Calculated properties

Compound, Symmetry, Case, Theory, Remark, Result
tetragonal VW₂Si₆, I4/mmm, -, optB88-vdW, -, computed band gap 0.00 eV
monoclinic ordered Cd₀.₅Zn₀.₅S₀.₁₂₅Se₀.₈₇₅, Pm, "Hg incorporated on the Cd sublattice (site 4 of 4), 1/8 substitution", HSE06, -, computed widest gap near the Fermi level 1.700 eV; computed gap between filled and empty levels 1.700 eV
tetragonal Cu₂SiSe₄, I4̄2m, "S incorporated on the Se sublattice, 1/20 substitution", EV93, -, density of states within about 0.4 eV of the Fermi level 0.719 states/eV per atom
orthorhombic Y₅Ru₂Au, Fmmm, "Ni incorporated on the Au sublattice, 1/4 substitution", optB88-vdW, -, density of states within about 0.4 eV of the Fermi level 0.812 states/eV per atom
monoclinic ordered MgHf₀.₅Ti₁.₅O₅, Cm, -, r2SCAN, doubtful, electron effective mass 2.86 electron masses
Cu3Sn, -, "(0001) film, about 8 Å thick, with Al for the outermost Sn", PBEsol, -, computed band gap 0.00 eV
tetragonal NaGaSe₂, I4̄2d, -, r2SCAN, -, formation energy -1.02 eV per atom
monoclinic Mg₂Sn₂GeO₈, C2/m, "(100) slab, film 15.0 angstroms in thickness", rev-vdW-DF2, -, electron affinity 3.83 eV